Calculations on Sc4STe5 (No. 12) with r2SCAN yield a unit-cell edge length a of 17.62 Å, a b of 4.010 Å, a c-axis length of 8.191 Å, a D_calc of 4.999 g/cm3, a mean NN distance of 2.818 Å and a conventional unit-cell parameter β of 102.7 deg.